the reaction Ru(C6H6)(chd)* → Ru(cyclo[CCHCHCHCHCH])(chd)* + H* on Ru(0001) precovered with 3.8 CO per nm², 1.59 nm² cell, chd: 1,3-cyclohexadiene by harmonic transition-state theory on r2SCAN+rVV10//rev-vdW-DF2 (remark: the same calculation in rev-vdW-DF2 missed its lab check on clean surfaces' barriers; an adsorbate's ring lies on the surface, and has nearly left its metal) => log10 of the backward rate constant in s⁻¹ (300 °C, per site at unit coverages) -16.3
WBr3F2 + HF → WBr2F3 + HBr protolysis transition state in the gas phase, on the doublet surface by ωB97X-D3(BJ) => W-Br distance (breaking bond) 2.70 Å, W-Br Mayer bond order (breaking bond) 0.49, H-F distance (breaking bond) 1.35 Å, H-F Mayer bond order (breaking bond) 0.25, W-F distance (forming bond) 2.04 Å, W-F Mayer bond order (forming bond) 0.58
triclinic Ge4SeS3 in P-1, interstitial palladium (Pd_i), chemically ordered alloy, growth conditions giving the lowest formation energy, Δμ(Pd) = -0.94 eV with respect to elemental Pd by r2SCAN+rVV10 with HSE06 band edges (remark: a lower state may be missing; not checked against measurements) => formation energy with Fermi level at valence band top (charge +2) 0.78 eV, formation energy with Fermi level at valence band top (charge +1) 1.04 eV, formation energy with Fermi level at valence band top (charge 0) 1.33 eV, formation energy with Fermi level in mid gap 1.33 eV
clean Rh(111) surface, Co atom (bonded to 3 C and Co, and to Rh of the surface) of intact adsorbed dicobalt hexacarbonyl tert-butylacetylene, coverage 1.01 × 10¹⁴ cm⁻² by r2SCAN on r2SCAN+rVV10 geometries (remark: partly dissociated, with a bond stretched by over 18%; at best metastable, as a reacted form is lower) => Bader charge of Co (ground state) 0.49 e, Bader charge of Co (with the core hole, counting its charge) 0.35 e, adsorbate's gain of Bader electrons with the core hole (which overstates the charge transfer) 0.99
otherwise H-terminated Si0.25Ge0.75(001)-(2×1), band of the rock of BH2 bonded to two Si (mixed with the twist of BH2 bonded to two Si; one mode per cell) at the reacting site after the step B2H6(g) → BH3* + BH3(g) (at the two atoms of one dimer (bare Si and bare Si)), cell area 2.5 nm² by r2SCAN+rVV10 (remark: the product may have lower forms) => share of the named motion in the band 61 %
β-Si3N4(0001) with 6.0 OH and 6.0 NH per nm², reaction O-H* + ZnEt2 → O-ZnEt* + C2H6 (first ligand exchange), 1.50 nm² cell by r2SCAN+rVV10 => H-C distance at the transition state (a bond that the reaction forms) 1.43 Å, Zn-O distance at the transition state (a bond that the reaction forms) 2.21 Å, O-H distance at the transition state (a bond that the reaction breaks) 1.22 Å, Zn-C distance at the transition state (a bond that the reaction breaks) 2.09 Å, lower bound on the transition state's imaginary frequency 1189 cm-1
MoSi2(110) surface step CH3CHC(a) → CH2CHC(a) + H(a) (tetragonal phase, Mo/Si-terminated) by harmonic transition-state theory on RPBE//rev-vdW-DF2 => log10 of the forward rate constant in s⁻¹ (200 °C) 2.9, log10 of the forward rate constant in s⁻¹ (300 °C) 4.5, log10 of the forward rate constant in s⁻¹ (400 °C) 5.7, log10 of the backward rate constant in s⁻¹ (300 °C, per site at unit coverages) 6.6
Al segregated to the coincidence interface between Ru(0001) and N-terminated TaN(0001) in the WC structure, one impurity atom per 1.01 nm², near-coincidence match of 16:13 surface cells, in-plane rotation 13.9°, misfit accommodated by straining TaN 2.2% and 2.2% by r²SCAN (remark: not checked against measurements; an idealized interface, with no sites tried inside the TaN; the fracture surfaces are metastable) => free-surface segregation energy from a substitutional site in bulk Ru (negative if bound) (solute on the TaN fracture surface) -1.24 eV
hexagonal tungsten carbide in P-6m2, osmium diffusion by exchange with a vacancy, occupying the W lattice site, associated with a missing W atom by r²SCAN => Bader charge of Os (in the lowest state) 0.66 e, magnetic moment of Os (in the lowest state) 0 μB, relaxation volume (in the lowest state) -3.9 Å³, shortest Os-C distance (in the lowest state) 2.18 Å
bare W(110) surface, ordered monolayer of the carboxylic acid C12H25NO2 (R-COOH → RCOO* + ½ H2, R = 11-aminoundecyl), 4.72 × 10¹⁴ molecules/cm², 1 per cell by optB88-vdW on rev-vdW-DF2 geometries (remark: not checked against measurements; a carboxylate has bent over, and binds through its carbon too) => reaction energy per molecule (from the uncoated surface and the gas, negative if favourable) -3.58 eV
HZO in Pc, sulfur on the oxygen site (S_O), polar orthorhombic phase, Hf and Zr in alternate (001) planes, charge -1, spin 1/2, on the O site with 1 Hf and 2 Zr at a mean 2.11 Å, about C1 symmetry, nucleus: Hf with 7 O at 2.03 to 2.27 Å, 3.42 Å from the atom with the most spin by HSE (remark: hardly checked against measurements for such a metal; the isotropic part lacks core polarization) => principal ¹⁷⁷Hf hyperfine value (smallest in size) 6.96 MHz, principal ¹⁷⁷Hf hyperfine value (middle in size) 7.81 MHz, principal ¹⁷⁷Hf hyperfine value (largest in size) 8.40 MHz
S-substituted AlP (F-43m, P-site dopant fraction 6.25%, dopant concentration 1.5×10²¹ cm⁻³), regularly spaced neutral dopants, constrained to the pristine r2SCAN cell, no SO coupling by TASK on r2SCAN geometries (remark: the same calculation in HSE06 missed its lab check) => calculated change in the band gap (undoped host with as many electrons in jellium) -0.093 eV, optical effective mass (undoped host with as many electrons in jellium) 0.427 m_e, unscreened plasma energy (undoped host with as many electrons in jellium) 2.22 eV
gaseous Si(nPr)F2, name: difluoro(propyl)silicon by binary-encounter-Bethe (BEB) theory on G0W0 levels//ωB97X-D3(BJ) (remark: not checked against measurements) => electron-impact ionization rate coefficient (Maxwellian electrons, kT = 2 eV) 2.2e-16 m³/s, electron-impact ionization rate coefficient (Maxwellian electrons, kT = 3 eV) 1.9e-15 m³/s, electron-impact ionization rate coefficient (Maxwellian electrons, kT = 5 eV) 1.4e-14 m³/s, electron-impact ionization rate coefficient (Maxwellian electrons, kT = 10 eV) 8e-14 m³/s
the gas-phase silylation GaF3 + Si2Cl6 → Ga(SiCl3)F2 + SiCl3F by ωB97X-D3(BJ) => Ga-F distance (reacting bond in the first reactant) 1.73 Å, Ga-F Mayer bond order (reacting bond in the first reactant) 1.06, Hirshfeld charge on the Ga in the first reactant 0.83 e, Si-Si distance (reacting bond in the second reactant) 2.31 Å, Si-Si Mayer bond order (reacting bond in the second reactant) 0.90, Hirshfeld charge on the Si at the reaction site in the second reactant 0.24 e
the reaction Si3H8* → SiH3SiH2SiH2* + H* on Si-terminated C54-TiSi2(111) precovered with 4.4 CH3CH(CH3)O per nm², 1.36 nm² cell by RPBE//rev-vdW-DF2 (remark: the layer has a lower arrangement that the search missed; the saddle has no imaginary mode on a rigid slab; the surface itself rearranges; counts from the reactant's rearranged layer; the top may be too high, as its layer is in a higher form than the reactant's; the search may have missed a lower arrangement of the layer; the barrier may be too low, as DFT didn't follow the whole path; it binds differently on the clean surface) => energy of the transition state less that on the clean surface, both relative to the gas 3.02 eV
amorphous Si-O-C network in which 9% of the atoms are C and none are H (model stoichiometry Si42C10O64), reaction Si-O + CH3OH → Si-OCH3 + H-O of one molecule with one Si-O bond, lowest of all such bonds tested by PBE0-D3(BJ) on r2SCAN+rVV10 geometries (remark: the same calculation in r2SCAN+rVV10 missed its lab check on reaction energies; the glass is a bond-switching model) => reaction energy (from the free gas and the empty glass, negative if favourable) -1.84 eV